1. Ho$_{3}$Ni$_{2}$Sn$_{3}$ in Cmcm: r²SCAN (remark: 4f levels left out) calculated band gap 0.00 eV
2. Ba$_{7}$SnTa$_{32}$O$_{88}$ in P312: HSE calculated band gap 3.43 eV
3. Cd$_4$S$_2$SeTe in I$\bar{4}$2m: G0W0 with spin-orbit coupling calculated band gap 1.68 eV
4. Zr$_{3}$SnO$_{8}$ in P$\bar{1}$: DD-RSH-CAM with spin-orbit coupling calculated band gap 5.98 eV